DFT results

At the PET-MAD-S 1.6 (machine-learned potential) level, As4 B1 Ga2 In1 (R3m) shows a Hill shear modulus of 40.02 GPa, a modulus of elasticity (Hill average) of 100.6 GPa, an elastic modulus C$_{11}$ of 117.9 GPa, an elastic modulus C$_{12}$ of 40.56 GPa, an elastic modulus C$_{13}$ of 36.66 GPa and an elastic modulus C$_{33}$ of 163.8 GPa.
According to MACE-MPA-0 (machine-learned potential), Sr6SnO8 (Fm-3m) has a Hill shear modulus of 51.18 GPa, a modulus of elasticity (Hill average) of 127.3 GPa, an elastic modulus C$_{11}$ of 155.3 GPa, an elastic modulus C$_{12}$ of 46.63 GPa, an elastic modulus C$_{44}$ of 49.18 GPa and a Poisson's ratio ν$_H$ in the Hill approximation of 0.244.
At the PET-OMAD-S (machine-learned potential) level, GaAl3As2Sb2 (Cm) shows a Hill shear modulus of 31.19 GPa, a modulus of elasticity (Hill average) of 78.88 GPa, a Poisson's ratio ν$_H$ in the Hill approximation of 0.265, an empirically estimated Vickers hardness of 4.709 GPa, a longitudinal wave velocity of the polycrystalline aggregate of 4.716 km/s and a polycrystalline transverse sound velocity of 2.668 km/s.
According to MACE-MPA-0 (machine-learned potential), Ir3 P4 Rh1 S4 (R3) has a Hill shear modulus of 110.6 GPa, a modulus of elasticity (Hill average) of 276.1 GPa, a maximum phonon frequency at Γ (simulation cell) of 421.8 1/cm, an enthalpy of mixing ΔH$_{mix}$ from the P213 end members IrPS and RhPS of 0.161 meV/atom, a Poisson's ratio ν$_H$ in the Hill approximation of 0.248 and a longitudinal wave velocity of the polycrystalline aggregate of 6.328 km/s.
According to PET-OMat-S (machine-learned potential), As1 N1 Ti2 (P6$_3$/mmc) has a Hill shear modulus of 98.70 GPa, a modulus of elasticity (Hill average) of 250.0 GPa, an elastic modulus C$_{11}$ of 270.6 GPa, an elastic modulus C$_{12}$ of 119.4 GPa, an elastic modulus C$_{13}$ of 128.5 GPa and an elastic modulus C$_{33}$ of 315.5 GPa.
According to MACE-MPA-0 (machine-learned potential), Cu1 Pd2 Sn1 (I4/mmm) has a Hill shear modulus of 42.40 GPa, a modulus of elasticity (Hill average) of 114.7 GPa, an elastic modulus C$_{11}$ of 169.6 GPa, an elastic modulus C$_{12}$ of 94.96 GPa, an elastic modulus C$_{13}$ of 118.8 GPa and an elastic modulus C$_{33}$ of 167.3 GPa.
At the PBEsol level, Cd2 F6 Zn1 (P$\bar{3}$m1) shows a Hill shear modulus of 23.98 GPa, a modulus of elasticity (Hill average) of 67.08 GPa, an elastic modulus C$_{11}$ of 126.7 GPa, an elastic modulus C$_{12}$ of 90.40 GPa and an elastic modulus C$_{13}$ of 96.82 GPa.
At the PET-MAD-S 1.6 (machine-learned potential) level, Ca1 F2 N2 Sr3 (R$\bar{3}$m) shows a Hill shear modulus of 40.85 GPa, a modulus of elasticity (Hill average) of 99.95 GPa, a maximum phonon frequency at Γ (simulation cell) of 473.0 1/cm, a Poisson's ratio ν$_H$ in the Hill approximation of 0.223, a longitudinal wave velocity of the polycrystalline aggregate of 5.220 km/s and a polycrystalline transverse sound velocity of 3.116 km/s.
According to PET-OMAD-S (machine-learned potential), Hg3Zn4Se7 (I-4m2) has a Hill shear modulus of 20.95 GPa, a modulus of elasticity (Hill average) of 55.96 GPa, an elastic modulus C$_{11}$ of 89.55 GPa, an elastic modulus C$_{12}$ of 30.57 GPa, an elastic modulus C$_{13}$ of 48.76 GPa and an elastic modulus C$_{33}$ of 74.77 GPa.
According to MACE-MPA-0 (machine-learned potential), Ag1 Cu1 Pt4 Ti4 (Pmm2) has a Hill shear modulus of 55.75 GPa, a modulus of elasticity (Hill average) of 150.7 GPa, a maximum phonon frequency at Γ (simulation cell) of 240.8 1/cm, a Poisson's ratio ν$_H$ in the Hill approximation of 0.352, a longitudinal wave velocity of the polycrystalline aggregate of 4.474 km/s and a polycrystalline transverse sound velocity of 2.138 km/s.
At the PET-MAD-S 1.6 (machine-learned potential) level, C1 Sc1 Se1 Y1 (P6$_3$mc) shows a Hill shear modulus of 75.93 GPa, a modulus of elasticity (Hill average) of 181.7 GPa, an elastic modulus C$_{11}$ of 195.4 GPa, an elastic modulus C$_{12}$ of 53.18 GPa, an elastic modulus C$_{13}$ of 45.43 GPa and an elastic modulus C$_{33}$ of 220.1 GPa.
At the r2SCAN level, Cd2 Sn1 Te3 (Ama2) shows a Hill shear modulus of 23.17 GPa, a modulus of elasticity (Hill average) of 59.83 GPa, a Poisson's ratio ν$_H$ in the Hill approximation of 0.291, a longitudinal wave velocity of the polycrystalline aggregate of 3.387 km/s, a polycrystalline transverse sound velocity of 1.839 km/s and a θ$_D$^el of 198.1 K.
At the PET-OMAD-S (machine-learned potential) level, As3 Ba1 W1 (C2/m) shows a Hill shear modulus of 20.34 GPa, a modulus of elasticity (Hill average) of 52.78 GPa, a Poisson's ratio ν$_H$ in the Hill approximation of 0.297, a longitudinal wave velocity of the polycrystalline aggregate of 3.300 km/s, a polycrystalline transverse sound velocity of 1.772 km/s and a θ$_D$^el of 194.0 K.
At the PBEsol level, N2 S1 Zr2 (P$\bar{3}$m1) shows a Hill shear modulus of 84.12 GPa, a modulus of elasticity (Hill average) of 216.6 GPa, an elastic modulus C$_{11}$ of 287.7 GPa, an elastic modulus C$_{12}$ of 147.1 GPa and an elastic modulus C$_{13}$ of 102.2 GPa.
According to MACE-MPA-0 (machine-learned potential), Co1 Mo1 P1 (P$\bar{6}$2m) has a Hill shear modulus of 117.8 GPa, a modulus of elasticity (Hill average) of 311.8 GPa, an elastic modulus C$_{11}$ of 481.3 GPa, an elastic modulus C$_{12}$ of 206.9 GPa, an elastic modulus C$_{13}$ of 244.2 GPa and an elastic modulus C$_{33}$ of 328.9 GPa.
According to MACE-MPA-0 (machine-learned potential), As4 Ga3 In2 P1 (Cm) has a Hill shear modulus of 27.53 GPa, a modulus of elasticity (Hill average) of 71.49 GPa, a maximum phonon frequency at Γ (simulation cell) of 325.9 1/cm, an enthalpy of mixing ΔH$_{mix}$ from the Imm2 end members Ga$_5$As$_4$P and In$_5$As$_4$P of 19.85 meV/atom, a Poisson's ratio ν$_H$ in the Hill approximation of 0.299 and an empirically estimated Vickers hardness of 4.156 GPa.
At the MACE-MPA-0 (machine-learned potential) level, N1 Sc2 Y1 (R$\bar{3}$m) shows a Hill shear modulus of 40.80 GPa, a modulus of elasticity (Hill average) of 104.4 GPa, an elastic modulus C$_{11}$ of 181.7 GPa, an elastic modulus C$_{12}$ of 56.92 GPa, an elastic modulus C$_{13}$ of 32.77 GPa and an elastic modulus C$_{33}$ of 123.1 GPa.
According to PET-MAD-S 1.6 (machine-learned potential), Al4 Cd1 Mg1 O8 (F$\bar{4}$3m) has a Hill shear modulus of 83.37 GPa, a modulus of elasticity (Hill average) of 217.9 GPa, an elastic modulus C$_{11}$ of 250.9 GPa, an elastic modulus C$_{12}$ of 156.1 GPa, an elastic modulus C$_{44}$ of 121.6 GPa and a Poisson's ratio ν$_H$ in the Hill approximation of 0.306.
According to PET-OMat-S (machine-learned potential), Sc2ZrMg (Pmmm) has a Hill shear modulus of 25.50 GPa, a modulus of elasticity (Hill average) of 65.53 GPa, a Poisson's ratio ν$_H$ in the Hill approximation of 0.285, a longitudinal wave velocity of the polycrystalline aggregate of 4.854 km/s, a polycrystalline transverse sound velocity of 2.661 km/s and a θ$_D$^el of 307.6 K.
According to PET-MAD-S 1.6 (machine-learned potential), As2S5 (Fdd2) has a Hill shear modulus of 4.39 GPa, a modulus of elasticity (Hill average) of 10.55 GPa, a Poisson's ratio ν$_H$ in the Hill approximation of 0.201, a longitudinal wave velocity of the polycrystalline aggregate of 2.202 km/s, a polycrystalline transverse sound velocity of 1.347 km/s and a θ$_D$^el of 141.9 K. Experiment gives As2S5 (amorphous) a longitudinal speed of sound of 2.22 km/s.
According to PBEsol, Ge3 Se2 Sn3 Te4 (C2/m) has a Hill shear modulus of 34.54 GPa, a modulus of elasticity (Hill average) of 84.40 GPa, a Poisson's ratio ν$_H$ in the Hill approximation of 0.222, a longitudinal wave velocity of the polycrystalline aggregate of 3.882 km/s, a polycrystalline transverse sound velocity of 2.322 km/s and a θ$_D$^el of 255.5 K.
At the PET-OMat-S+D3(BJ) (machine-learned potential) level, Ga2 In3 N8 Sc3 (P2/m) shows a Hill shear modulus of 97.93 GPa, a modulus of elasticity (Hill average) of 250.3 GPa, a Poisson's ratio ν$_H$ in the Hill approximation of 0.278, a longitudinal wave velocity of the polycrystalline aggregate of 6.922 km/s, a polycrystalline transverse sound velocity of 3.839 km/s and a θ$_D$^el of 565.4 K.
At the PET-OMat-S (machine-learned potential) level, C6 Ti5 V1 (P$\bar{3}$m1) shows a Hill shear modulus of 169.0 GPa, a modulus of elasticity (Hill average) of 414.4 GPa, an elastic modulus C$_{11}$ of 472.2 GPa, an elastic modulus C$_{12}$ of 136.9 GPa, an elastic modulus C$_{13}$ of 148.9 GPa and an elastic modulus C$_{33}$ of 457.5 GPa.
According to MACE-MPA-0 (machine-learned potential), In2 N1 Ti2 (R$\bar{3}$m) has a Hill shear modulus of 56.32 GPa, a modulus of elasticity (Hill average) of 146.2 GPa, an elastic modulus C$_{11}$ of 210.6 GPa, an elastic modulus C$_{12}$ of 82.47 GPa, an elastic modulus C$_{13}$ of 58.77 GPa and an elastic modulus C$_{33}$ of 267.7 GPa.